Calculated properties

Task: estimate the optB88-vdW//rev-vdW-DF2 result for the elementary step Al(CH$_{3}$)F$_{2}$* + * → Al(CH$_{3}$)F* + F* on Mo(111) (remark: this method puts whole depositions too far uphill).
Answer: reaction energy with each species adsorbed separately 0.60 eV

Q: What does RPBE//rev-vdW-DF2 give for the reaction CH3C(CH3)C(CH3)CH3* → CH3C(CH2)C(CH3)CH3* + H* on Ru(10-15) (remark: not checked against measurements)?
A: The reaction energy with each species adsorbed separately is -0.50 eV.